DFT results

Task: estimate the r²SCAN+rVV10 result for the etch step (*O)3SiF + HBr(g) → (*O)2SiBrF + *OH (HBr breaking the Si-O back bond) on SiO2 (amorphous, OH surface density 4.1/nm²) (cleavage of the 1.63 Å bond of the Si initially coordinated by F at 1.58 Å and O at 1.60, 1.61 and 1.63 Å, cell area 1.45 nm²) (remark: this method missed its lab check on barriers; one patch of a glass that a learned potential made; one site of one small amorphous model; the reference surface relaxed to a lower form; the surface is metastable, as it has a lower form).
Answer: intrinsic activation barrier (referenced to the adsorbed reactants) 1.28 eV, transition-state energy minus the sum of the isolated reactant energies 0.99 eV, activation energy of the reverse reaction 1.61 eV and effective activation energy Ea,eff (greatest rise from any state to any later state) 1.28 eV